Simulation summary

## [ZrF₃(OH)₂(H₂O)]⁻(aq), octahedral, S = 0
B3LYP-D4/C-PCM with 12 explicit outer waters results
d_avg(Zr–F): 2.046 Å
average zirconium–hydroxide bond distance: 2.040 Å
mean Zr–O(aqua) distance: 2.308 Å
number of H-bonds donated by the solute to the outer waters: 4
number of solute–outer water hydrogen bonds with the solute as acceptor: 6

## a-InGaZnO₄ (cooling rate 270 K/ps), O atom (bonded to 2 In and 1 Zn; 2.90 Å from the defect) (the lower in shift of 2 such) at an O vacancy (charge 0; the missing O was bonded to 1 In, 2 Ga and 1 Zn; nearest metals In at 1.2 Å, Ga at 1.7 Å, Ga at 2.3 Å, Zn at 2.6 Å and In at 3.6 Å)
r²SCAN results
remark: not checked against measurements; a learned potential made the glass; with the core hole its sign may differ
initial-state O 1s core-level shift (CLS) from the mean O binding energy in the defect-free film: -0.33 eV
O 1s binding energy shift in the initial-state approximation, relative to the same atom without the defect: 0.14 eV

## Si adatom on the Si-terminated (111) surface of CsCl-type OsSi, unreconstructed, termination with the lowest surface energy
RPBE + transition-state theory with r2SCAN vibrations results
remark: the same calculation in r2SCAN missed its lab check on pure metals' adatoms; this ideal face wouldn't be stable in equilibrium
decimal logarithm of the defect diffusivity in cm²/s at 300 °C: -7.0

## gas-phase reaction Ru(chd)(CO)2 + Si(OH)3(Si(OH)3) → Ru(Si(OH)3)2(chd)(CO)2, second reactant: a molecular model of an oxygen vacancy, which is an Si-Si bond; surface modeled: silica; chd: 1,3-cyclohexadiene
PBE0-D3(BJ)//ωB97X-D3(BJ) results
remark: not checked against measurements
enthalpy change from reactants to products at 298 K: -179.4 kJ/mol

## Ga-Zn-O in the amorphous phase (Ga:Zn at. ratio 1:1), O atom (bonded to 3 Ga at 1.85 to 1.87 Å), pristine structure from quench run 2
LAK on r2SCAN geometries results
remark: such values missed their lab check; a learned potential made the glass
electric quadrupole coupling constant C_Q of the O-17 nucleus: 4.49 MHz

## H interstitial near the interfaces of ZrO₂ on SiO₂ on Si(001), 1.0 Å into the Si from interface 1, the upper (001) face of Si against SiO2, bonded to 2 Si at charge +1, bonded to 1 Zr at charge -1
HSE results
remark: one site in one model; one charge is only metastable; a lower state of another sort isn't counted; its depth differs with its charge; this method missed its lab check
thermodynamic transition level ε(0/-1) relative to the Si valence band maximum: -0.84 eV
E_C − E_t (0/-1, Si): 1.96 eV
(0/-1) charge transition level above the a-SiO₂ VBM: 3.13 eV
depth of the (0/-1) defect level below the conduction band edge of amorphous SiO₂: 4.34 eV
(0/-1) charge transition level above the a-ZrO₂ VBM: 2.25 eV
depth of the (0/-1) defect level below the conduction band edge of amorphous ZrO₂: 2.81 eV

## adsorbed CH₃CHCH₂ on Si-terminated tetragonal MoSi₂(112)
RPBE//rev-vdW-DF2 results
remark: the same calculation in rev-vdW-DF2 missed its lab check
E_ad (negative = bound): -0.51 eV
formation energy relative to CH₄(g) and H₂(g): 2.53 eV

## 4H-SiC (space group P6₃mc) in which Sb replaces 6.25% of the Si atoms (3.0×10²¹ cm⁻³), periodically repeated neutral dopants, k site coordinated by 4 C, r2SCAN lattice constants of the pristine host, site symmetry 3m, no SOC
HSE06 on r2SCAN geometries results
remark: this method missed its lab check; another form is close in energy, and other methods may prefer it
optical m* for n-type carriers: 0.495 m₀
ħω_p: 2.90 eV

## MeSH adsorbed on α-cristobalite SiO2(101) with 2.4 OSiMe3 and 2.4 OH per nm², adsorbed as the whole molecule, 0.61 per square nanometre
ωB97M-V//r2SCAN+rVV10 results
remark: not checked against measurements; distant slab atoms move, so it may depend on the cell's size; one of several forms of this termination
energy of adsorption, negative when adsorption is favorable: -0.53 eV

## wurtzite GaN doped with 25% Sc on the cation sites, ε = +2% (biaxial), (0001) film, Ga₃₆Sc₁₂N₄₈ SQS supercell, collective wurtzite-to-wurtzite inversion via the layered-hexagonal geometry
LDA results
remark: the same calculation in r2SCAN+rVV10 missed its lab check; real films switch at far lower fields
intrinsic coercive field from max. dE/dP along the path, forward switching: 22.9 MV/cm
backward-switching intrinsic E_c, from the steepest gradient of the energy–polarization path: 22.9 MV/cm

## H-covered Si(110) surface, apart from the reacting sites, reaction SiH2Cl2(g) → SiH2Cl* + Cl* (dissociative adsorption) at two bonded surface atoms (bare Ge and bare Ge), surface supercell of 1.25 nm²
transition-state theory on HSE06-D3(BJ)//r2SCAN+rVV10 results
remark: r2SCAN+rVV10 missed its lab check on barriers
base-10 logarithm of the per-site rate (s⁻¹, per free site) of barrier crossing from the gas at 1 Torr and 400 °C: 1.3
base-10 logarithm of the per-site rate (s⁻¹, per free site) of barrier crossing from the gas at 1 Torr and 600 °C: 1.3
base-10 logarithm of the per-site rate (s⁻¹, per free site) of barrier crossing from the gas at 1 Torr and 800 °C: 1.3
base-10 logarithm of the per-site rate (s⁻¹, per free site) of barrier crossing from the gas at 1 Torr and 1000 °C: 1.4
log10 of the rate constant in s⁻¹ from the adsorbed state at 400 °C: 8.8
log10 of the rate constant in s⁻¹ from the adsorbed state at 600 °C: 9.4

## isolated neutral Al–Co atom pair, lowest-energy electronic solution found, classical scattering integral over the repulsive part of the pair potential, Al impact on Co at rest, energy as E_lab
scalar-relativistic r2SCAN results
remark: not checked against measurements
−(1/N)(dE/dx)_n at E = 146 eV: 177 eV Å²
−(1/N)(dE/dx)_n at E = 437 eV: 319 eV Å²
−(1/N)(dE/dx)_n at E = 1458 eV: 509 eV Å²
−(1/N)(dE/dx)_n at E = 4373 eV: 699 eV Å²

## diamond-cubic Ge (space group No. 227), (V_Ge + V_Ge) complex, at the measured lattice, charge -1, spin 1/2, about Cs symmetry, nucleus: Ge with 4 Ge at 2.45 to 2.50 Å, 2.5 Å from the atom with the most spin, mean of 2 alike, the higher in isotropic coupling's size of 2 such
HSE results
remark: this charge is never the stable one; may be spin-contaminated
spin density integrated over the atom's Voronoi cell: 0.058 electrons
s-orbital spin population in the atom's PAW sphere: 0.005 electrons
p-orbital spin population in the atom's PAW sphere: 0.025 electrons
atomic d spin population ρ_d (PAW sphere): 0.001 electrons

## W(110) (clean surface), tetrakis(dimethylamido)hafnium adsorbed on a full inhibitor layer of trimethoxy(propyl)silane (bound by Si(nPr)(OMe)3 → SiC5H13O2* + CH2O* + ½ H2; 2.0 per nm²), less one molecule per cell,, surface cell area 1.48 nm², p = 10 Pa
transition-state theory on r2SCAN+rVV10 results
remark: not checked against measurements; the reference layer relaxed to a lower form; with estimated vibrations
log10(equilibrium coverage) of the molecularly adsorbed species at 250 °C, as a fraction of sites and with reactions neglected: -0.2

## ferroelectric Pca2_1 ZrO₂(001) film sandwiched between V-terminated VN(111) electrodes under short-circuit conditions, film of 8 cation layers, rocksalt VN strained to the film lattice, monodomain with sharp interfaces, P relative to cubic fluorite, layers numbered from one interface to the other in the direction of P
r2SCAN+rVV10 results
remark: not checked against measurements; the electrode is strained by up to 5.0%
cation ⟨q_Bader⟩ in cation layer 1: 2.36 e
cation ⟨q_Bader⟩ in cation layer 2: 2.67 e
cation ⟨q_Bader⟩ in cation layer 3: 2.68 e
cation ⟨q_Bader⟩ in cation layer 4: 2.68 e
cation ⟨q_Bader⟩ in cation layer 5: 2.68 e
cation ⟨q_Bader⟩ in cation layer 6: 2.68 e

## scission of surface-bound RhCl(CO) into surface-bound RhCl and CO on Rh(111) predosed with N to 6.0 atoms/nm², A = 1.01 nm²
rev-vdW-DF2 results
remark: the layer has a lower arrangement that the search missed; the barrier may be too high, as the path starts above the reactants' lowest state; the layer rearranges into a higher form than its reference, and a lower one may exist
d_TS(Rh-C), breaking bond: 2.52 Å
magnitude of the imaginary vibrational wavenumber at the saddle point, slab kept rigid: 76 cm^-1
net Bader charge of the adsorbate at the transition state: -0.12 e
ΔZPE‡ (forward): -0.04 eV

## Ti(N(CH3)2)3Cp adsorbed on Si-terminated C49-TiSi2(021) (axes a < c < b)
r2SCAN+rVV10//rev-vdW-DF2 results
remark: the same calculation in rev-vdW-DF2 missed its lab check
formation energy referenced to the free CpTi(N(CH₃)₂)3 molecule: -1.40 eV
formation energy taking Ti(s), CH₄(g), NH₃(g) and H₂(g) as the reference states: 9.27 eV

## a bilayer of MoSSe (S-Mo-Se from the bottom) on MoSe2 in AbA BcB stacking, sites lettered from the bottom, anions in capitals, strained to a common lattice
rev-vdW-DF2 results
remark: not checked against measurements; sensitive to the choice of valence shells
interlayer spacing d (between the facing atomic planes): 3.037 Å

## gas-phase dissociation ZnH(NEtMe)⁺ → ZnH + NEtMe⁺ (rearranged)
ωB97M-V//ωB97X-D3(BJ) results
remark: not checked against measurements
ΔE_diss(0 K): 0.73 eV

## aqueous SiH(GeH₃)₂-GeH₃ + F⁻ reaction (Si–Ge cleavage, SiGe cluster model), 3 added explicit waters, c(etchant) = 1 mol/L, along the associative path
ωB97M-V/C-PCM//B3LYP-D4 results
remark: this method missed its lab check; the change with temperature is unreliable; ωB97M-V's barriers for Ge and SiGe are far above those from measured etch rates
log10 of the per-bond transition state theory rate in s⁻¹ at 80 °C in 1 M etchant: -1.1

## gas-phase dissociative electron attachment e⁻ + SiH3(SiMe3) → SiH2(SiMe3) + H⁻
CCSD(T)//ωB97X-D3(BJ) results
remark: not checked against measurements
thermodynamic threshold energy at 0 K: 3.02 eV

## dissociative attachment process e + TeS₂ → S⁻ + TeS in the gas phase
CCSD(T)//ωB97X-D3(BJ) results
remark: not checked against measurements; spin-contaminated
thermodynamic threshold energy at 0 K: 0.49 eV

## second transition state in the aqueous cleavage of the Si-C bond of SiF3-CH3 (a cluster model of a low-k organosilicate) by OH⁻, 1 further explicit water, etchant at 1 mol/L, associative path; at this point: Si-O forms, Si-C breaks and H transfer
ωB97M-V/SMD//B3LYP-D4 results
Wiberg bond order (WBO) of the silicon–carbon bond to the leaving group: 0.35
IAO atomic charge at the Si centre: 1.94 e
IAO atomic charge on the departing C atom: -0.92 e
Si-O Wiberg bond order (forming bond): 0.39

## SiO adsorbed on Al-terminated θ-CuAl2(001)
r2SCAN+rVV10//rev-vdW-DF2 results
remark: the same calculation in rev-vdW-DF2 missed its lab check
E_ad (negative = bound): -2.97 eV
ΔE_f (vs. H₂O(g), SiH₄(g), H₂(g)): -1.22 eV

## gaseous SnMe3Et
PBE0-D3(BJ) results
shortest Sn–C bond distance between the central atom and a ligand: 2.151 Å
maximum Sn-C distance between the central atom and its ligands: 2.159 Å
intrinsic atomic orbital (IAO) charge of the central Sn atom: 1.17 e
q_Bader(Sn), central atom: 1.59 e

## β-Ga₂O₃, (V_O + V_O) complex, 3-fold Ga-coordinated O site (mean distance 1.91 Å) and 3-fold Ga-coordinated O site (mean distance 1.87 Å), total magnetic moment 1 μB for q = +1 and 0 μB for q = 0, metastable configuration for q = 0
HISS results
remark: one charge is never the lowest (negative U); such values missed their lab check
Franck–Condon shift d_FC in charge state +1, from the geometry of charge state 0: 1.72 eV
Franck–Condon shift d_FC in charge state 0, from the geometry of charge state +1: 1.32 eV

## cubic GaAs, S_As, in the q = +1 charge state
HSE results
direction-independent on-site spring constant k of sulfur: 7.1 eV/Å²

## amorphous indium zinc oxide (1:1 In:Zn) with one O replaced by N, O site with Zn–O = 1.93 Å and In–O = 2.11, 2.13, 2.62 Å before defect formation
HSE06 (relaxed in HSE06) results
remark: a learned potential made the glass; not checked against measurements, and a related check on crystals missed; the RPA puts such levels lower in energy; one site in one model
(1+/1−) level's depth below the conduction band minimum: 0.65 eV

## amorphous Al2O3 with 7.2 OH per nm², reaction [C6H6N]* + MoOF4 → F* + [C6H6N]MoOF3 at a full inhibitor layer of aniline (bound by aniline + OH* → C6H6N* + H2O; 4.5 per nm²), less one molecule per cell,, 1.11 nm² cell, gas at 10 Pa
transition-state theory on optB88-vdW//r2SCAN+rVV10 results
remark: not checked against measurements; from a constrained structure, not a true saddle; one patch of a glass that a learned potential made; the slab has a lower form; with estimated vibrations
activation energy for reaction out of the adsorbed state from the Arrhenius equation at 400 °C: 0.92 eV
base-10 logarithm of the unimolecular rate constant from the adsorbed state in s⁻¹ at 400 °C: 6.4
log10 of the reaction probability per surface collision at 400 °C: -3.2

## RhSi (space group No. 198), Si_Rh–Rh_i complex, lowest-energy configuration found
PBEsol + dilute-defect thermodynamics results
remark: not checked against measurements
Arrhenius formation energy at 300 °C at exact stoichiometry: 5.21 eV
Arrhenius formation energy at 300 °C in Rh-rich material (0.2 at.% excess Rh): 6.20 eV
Arrhenius formation energy at 300 °C in Si-rich material (0.2 at.% excess Si): 3.89 eV

## OH-terminated amorphous HfO₂ (6.7 OH nm⁻²), trimethylindium adsorbed, supercell area of 1.19 nm²
r2SCAN+rVV10 results
remark: one patch of a glass that a learned potential made
adsorption-induced change in cell dipole moment, positive with the positive end outward: -0.33 e Å
zero-point energy correction to the adsorption energy: 0.05 eV
ΔS_ads (harmonic, 250 °C, 1 bar): -196 J/(mol K)

## C_i at the Σ3 (111)[11̄0] STGB in CsCl-type NiAl, 1 solute atom per 0.57 nm²
GGA-PBEsol results
remark: not checked against measurements
ΔE_seg for the preferred segregation site, vs an interstitial site in bulk NiAl (<0 = bound): -1.21 eV